DFT results

DFT (r2SCAN) gives Ni2Ir3La in P6/mmm a c-axis resistivity–mean free path product of 11.19 10⁻¹⁶ Ω m².

DFT (r2SCAN) gives LaMg2Sr in P4/mmm a c-axis resistivity–mean free path product of 32.70 10⁻¹⁶ Ω m².